Computed values

When the reaction Si-O + NH3 → Si-NH2 + H-O of one molecule with one Si-O bond in amorphous CaMgSi2O6 (at one 1.65 Å bond picked for a low product, with the attacked Si bonded to 4 O, and the leaving O to 1 Si and 2 Mg at angles of 113° and 125° to the bond) is calculated with r2SCAN+rVV10 (remark: a learned potential made the glass), the ZPE correction to the TS energy (relative to the gas-phase molecule and the empty glass) is 0.09 eV.
When the reaction Ge-Se + HCl → Ge-Cl + H-Se of one molecule with one Ge-Se bond in amorphous GeSe (at one 2.43 Å bond picked as typical, with the attacked Ge bonded to 2 Se and 1 Ge, and the leaving Se to 2 Ge at an angle of 104° to the bond) is calculated with r2SCAN+rVV10 (remark: a learned potential made the glass; the attacked bond doesn't fully break), the ZPE correction to the TS energy (relative to the gas-phase molecule and the empty glass) is -0.04 eV and the ZPE-corrected minus uncorrected reaction energy (both measured from the free gas and the empty glass) is 0.05 eV.
We ran r2SCAN+rVV10 on the etch step (*N)2(*NH)Si(OH) + HCl(g) → (*N)2(*NH)SiCl + H2O(g) (HCl replacing OH) on β-Si₃N₄(0001) with 6.0 × 10¹⁴ NH₂/cm² and 6.0 × 10¹⁴ NH/cm² (1.50 nm² cell) and found that its transition-state ZPVE relative to that of the separated reactants is 0.11 eV and its ZPE contribution to the overall reaction energy (reactants and products both separated) is 0.02 eV.
When the reaction Sn-O + H2O → Sn-OH + H-O of one molecule with one Sn-O bond in vitreous ZnSnO₃ (at one 2.02 Å bond picked for a low transition state, with the attacked Sn bonded to 5 O, and the leaving O to 1 Zn and 2 Sn at angles of 117° and 141° to the bond) is calculated with r2SCAN+rVV10 (remark: a learned potential made the glass; other bonds change too; rough, as the saddle's unstable mode wasn't resolved; the energy may include a settling of the glass), the ZPE correction to the TS energy (relative to the gas-phase molecule and the empty glass) is 0.07 eV.
When the reaction Ti(NMe2)4 → Ti(NMe2)3* + NMe2* (dissociative adsorption) on bare Ti(0001) facet (1.19 nm² cell) is calculated with r2SCAN+rVV10 (remark: r2SCAN+rVV10's magnetism here may be an artefact; the saddle covers only a later part of the step), the change in the transition-state energy on including ZPE, versus separated reactants is -0.07 eV.
We ran r2SCAN+rVV10 on the reaction Al-O + NH3 → Al-NH2 + H-O of one molecule with one Al-O bond in vitreous Al₃O₃N (at one 1.78 Å bond picked for a low transition state and for a low product, with the attacked Al bonded to 4 O and 1 N, and the leaving O to 3 Al at angles of 131° and 134° to the bond) (remark: a learned potential made the glass; other bonds change too; the attacked bond doesn't fully break) and found that its ZPE correction to the TS energy (relative to the gas-phase molecule and the empty glass) is 0.03 eV and its ZPE-corrected minus uncorrected reaction energy (both measured from the free gas and the empty glass) is 0.16 eV.
We ran r2SCAN+rVV10 on the reaction W-O + H2S → W-SH + H-O of one molecule with one W-O bond in vitreous WO₃ (at one 1.81 Å bond picked as typical, with the attacked W bonded to 4 O, and the leaving O to 2 W at an angle of 124° to the bond) (remark: a learned potential made the glass; its cells are open ones, with large voids; the attacked bond doesn't fully break) and found that its ZPE correction to the TS energy (relative to the gas-phase molecule and the empty glass) is 0.00 eV and its ZPE-corrected minus uncorrected reaction energy (both measured from the free gas and the empty glass) is 0.15 eV.
When the reaction B-C + HBr → B-Br + H-C of one molecule with one B-C bond in amorphous SiBCN with 8% H (modelled as Si28B24N54C8H10) (at one 1.57 Å bond picked as typical, with the attacked B bonded to 2 N and 1 C, and the leaving C to 2 B and 2 Si at angles of 108°, 113° and 114° to the bond) is calculated with r2SCAN+rVV10 (remark: the glass is a bond-switching model; other bonds change too; this glass's gap and easiest reactions may be those of defects), the ZPE correction to the TS energy (relative to the gas-phase molecule and the empty glass) is -0.01 eV.
We ran r2SCAN+rVV10 on the reaction Si-O + H2S → Si-SH + H-O of one molecule with one Si-O bond in amorphous La2Si2O7 (at one 1.66 Å bond picked as typical, with the attacked Si bonded to 4 O, and the leaving O to 2 Si at an angle of 118° to the bond) (remark: a learned potential made the glass; other bonds change too; the highest of 2 saddles; rough, as the saddle's unstable mode wasn't resolved; a higher saddle may lie on the way) and found that its ZPE correction to the TS energy (relative to the gas-phase molecule and the empty glass) is 0.16 eV.
When the reaction Ge-Se + HCl → Ge-Cl + H-Se of one molecule with one Ge-Se bond in vitreous GeSe₂ (at one 2.35 Å bond picked as typical, with the attacked Ge bonded to 4 Se, and the leaving Se to 2 Ge at an angle of 107° to the bond) is calculated with r2SCAN+rVV10 (remark: a learned potential made the glass; the highest of 2 saddles), the ZPE correction to the TS energy (relative to the gas-phase molecule and the empty glass) is 0.00 eV.
We ran r2SCAN+rVV10 on the reaction O-Zr(NMe2)3* + O3 → O-Zr(NMe2)2(NMeCH2-OOOH)* (oxidant's insertion; following O-H* + Zr(NMe2)4 → O-Zr(NMe2)3* + HNMe2; the grafted Zr is bonded to one O and one OH of the surface) on α-cristobalite SiO2(101) with 4.9 single silanols per nm² (1.63 nm² cell) (remark: other bonds change too; the starting surface has a lower form) and found that its change in the transition-state energy on including ZPE, versus separated reactants is -0.10 eV and its change in the product's energy relative to the separated reactants on including ZPE is 0.14 eV.
We ran r2SCAN+rVV10 on the etch step (*Ge)(*Si)GeCl2 + Cl(g) → (*Si)GeCl3 + *Ge• (Cl• breaking the Ge-Ge back bond; once the site has reacted with 1 Cl2) on Cl-terminated Si₀.₅Ge₀.₅(100)-(2×1) surface with one Cl per dimer atom (at a site where one Ge atom starts bonded to Cl at 2.18, Cl at 2.27, Si at 2.44, Ge at 2.53 Å, 1.22 nm² cell) (remark: includes the strain of a crowded layer; one random arrangement of the alloy; the saddle may be that of another motion; without the halogen atom's spin-orbit coupling) and found that its difference in zero-point vibrational energy between the transition state and the separated reactants is 0.01 eV.
We ran r2SCAN+rVV10 on the reaction In-O + H2S → In-SH + H-O of one molecule with one In-O bond in vitreous InGaZnO₄ (at one 2.19 Å bond picked as typical, with the attacked In bonded to 6 O, and the leaving O to 4 In at angles of 108°, 112° and 139° to the bond) (remark: a learned potential made the glass; other bonds change too; the attacked bond doesn't fully break) and found that its ZPE correction to the TS energy (relative to the gas-phase molecule and the empty glass) is 0.10 eV and its ZPE-corrected minus uncorrected reaction energy (both measured from the free gas and the empty glass) is 0.18 eV.